[r²SCAN] La2Pt4SnSi3 [C222], gallium-for-silicon substitution (Ga_{Si}) (5-fold site), 1 of 9 replaced: lattice constant a = 6.280 Å, b lattice parameter = 6.186 Å, c-axis length = 10.05 Å, avg. dopant–NN distance (5 neighbors) = 2.637 Å, relative change in volume per atom = 0.872 %
[r²SCAN] PdAu3Cu2Sn8 [Pm] (remark: doubtful: the k-mesh, or the interpolation on it, may be too coarse): lattice constant a = 7.658 Å, b lattice parameter = 4.430 Å
[r²SCAN] Ti3Cu4In [P4/mmm], zinc-for-indium substitution (Zn_{In}), 1 of 4 replaced: lattice constant a = 4.205 Å, c-axis length = 6.550 Å, avg. dopant–NN distance (14 neighbors) = 2.767 Å, relative change in volume per atom = -1.522 %
[GGA-PBEsol] Mn5Si3-type Y5Si3, chromium-for-yttrium substitution (Cr_{Y}) (15-fold site), 1 of 20 replaced: lattice constant a = 8.321 Å, c-axis length = 6.284 Å, avg. dopant–NN distance (15 neighbors) = 3.410 Å, relative change in volume per atom = -1.572 %
[r²SCAN] MnAsSe4, atomically thin sheet: lattice constant a = 3.584 Å, b lattice parameter = 6.271 Å, z_max − z_min of the atomic positions = 2.944 Å
[r²SCAN] CaLa2RuO6 [P21/c]: lattice constant a = 5.695 Å, b lattice parameter = 5.897 Å, c-axis length = 9.865 Å
[r²SCAN] MgHf2C [P63/mmc], silver-for-magnesium substitution (Ag_{Mg}), 1 of 8 replaced: lattice constant a = 3.271 Å, c-axis length = 15.56 Å, avg. dopant–NN distance (12 neighbors) = 3.247 Å, relative change in volume per atom = -1.079 %
[r²SCAN] CaHfCu4Al2 [P-6m2]: lattice constant a = 4.234 Å, c-axis length = 8.490 Å
[HSE] beta-yttrium pyrosilicate, chromium-for-silicon substitution (Cr_{Si}), doped with 10% chromium: lattice constant a = 6.862 Å, b lattice parameter = 9.018 Å, c-axis length = 4.766 Å, avg. dopant–NN distance (4 neighbors) = 1.749 Å, relative change in volume per atom = 0.816 %
[r²SCAN] InAl3P3As [Pmm2], carbon-for-phosphorus substitution (C_{P}) (site 3 of 3), 1 of 12 replaced: lattice constant a = 3.944 Å, b lattice parameter = 3.908 Å, c-axis length = 11.21 Å, avg. dopant–NN distance (4 neighbors) = 2.013 Å, relative change in volume per atom = -3.252 %
[HSE] InMnF3 [C2/m] (remark: not the ground state): lattice constant a = 10.85 Å, b lattice parameter = 4.158 Å, c-axis length = 8.457 Å, crystallographic density Dx = 3.990 g/cc, average nearest-neighbor distance = 2.112 Å, conventional unit cell angle β = 98.39 deg
[r²SCAN] Ag3PO4 [P-1]: lattice constant a = 4.943 Å, b lattice parameter = 5.572 Å, c-axis length = 9.321 Å